1. S2Se2TiZr (No. 164), arsenic-on-selenium substitution, 1 in 8: PBE+D3(BJ) average DOS within approximately ±0.4 eV of the Fermi level 0.359 states/eV per atom
2. AgCuIn4 (No. 97), (100) slab, 13.5 Å film: MACE-MPA-0 (machine-learned potential) surface energy per unit area 0.49 J m-2